Simulation summary

Ni(111) (clean surface), ordered monolayer of the alcohol C8H18O (R-OH → RO* + ½ H2, R = octyl), 5.5 molecules per square nanometre, with 2 in the computational cell
functional: r2SCAN+rVV10 on rev-vdW-DF2 geometries
remark: not checked against measurements; uncertain by about 0.2 μB
spin moment change Δm_s of the FM slab on coating: -0.1 μB per molecule

non-crystalline SiO₂ with 4.1 surface OH per nm², reaction O-H* + O-TiI3* → (O)2TiI2* + HI (later ligand exchange; following O-H* + TiI4 → O-TiI3* + HI; the grafted Ti is bonded to one O and one OH of the surface), surface cell area 1.45 nm²
functional: transition-state theory on r2SCAN+rVV10
remark: this method missed its lab check on barriers; one patch of a glass that a learned potential made
log10 of the rate coefficient for crossing the barrier, in s⁻¹, at 100 °C: 6.5
log10 of the rate coefficient for crossing the barrier, in s⁻¹, at 200 °C: 7.6
log10 of the rate coefficient for crossing the barrier, in s⁻¹, at 300 °C: 8.4
log10 of the rate coefficient for crossing the barrier, in s⁻¹, at 400 °C: 8.9

Sn-doped antipolar orthorhombic Pbca ZrO₂ with 6.25% of the cation sites occupied by Sn, in-plane cell vectors of the polar phase's (001) plane scaled by +2% biaxial strain, own orientation of lowest energy, one special quasi-random Zr₃₀Sn₂O₆₄ cell
functional: PBEsol
remark: not checked against measurements
calculated bandgap energy (counting any defect levels): 3.49 eV

β-Si₃N₄(0001) (NH₂: 6.0 nm⁻², NH: 6.0 nm⁻²), band of the C-C stretch of CH bonded to two C (mixed with the bend of CH bonded to two C; the 2nd highest in wavenumber of 3 such; one mode per cell) at the reacting site after the step N-H* + SiPh(OMe)3 → N-SiPh(OMe)2* + MeOH, 1.5 nm² supercell
functional: r2SCAN+rVV10
remark: such values missed their lab check in r2SCAN+rVV10; the product may have lower forms
harmonic vibrational frequency: 1323 cm⁻¹

Si dangling bond (backed by two Si and one O) with added O near the interface of HfO2/SiO2 on Si(001), in the silicon layer, 0.5 Å away from interface 4 with SiO₂, bottom (001) face
functional: r2SCAN
remark: one site in one model; the site was built around H, so may be tight; a lower structure may be missing; not checked against measurements
energy required to remove the O atom to a free neutral atom at fixed defect charge 0: 5.88 eV

sapphire (Al₂O₃), hafnium–nitrogen complex (HfAl–NO), charge +1, spin 1/2, about C1 symmetry, nucleus: O with 3 Al at 1.85 to 2.02 Å and 1 Hf at 1.97 Å, 4.06 Å from the atom with the most spin
functional: HSE06
¹⁷O HFC principal value A_ii (lowest in magnitude): -1.83 MHz
¹⁷O HFC principal value A_ii (second largest in magnitude): -1.95 MHz
largest-magnitude principal value of the ¹⁷O hyperfine tensor: -10.7 MHz
core correction A_1c to the ¹⁷O Fermi-contact hyperfine coupling: 2.32 MHz

wet-etch reaction in which liquid water breaks the Si-Si bond of silicon modeled as a Si(SiH₃)F₂-SiH₃ cluster, associative reaction in pure water with 6 more waters included explicitly, alternative to the lowest route found
functional: ωB97M-V/SMD//B3LYP-D4
remark: this method missed its lab check
Gibbs free energy of activation ΔG‡ at 25 °C for the greatest climb from the reactants or any previously reached minimum: 72.1 kJ/mol

Al₃Ni₂ (P-3m1), vacancy-assisted magnesium migration, starting from Mg_Ni + V_Ni, lowest-energy pair with Mg moved to the Al site
functional: optB86b-vdW on r2SCAN geometries
remark: the same calculation in r2SCAN missed its lab check; an upper bound
activation energy of diffusion at a fixed vacancy concentration: 1.79 eV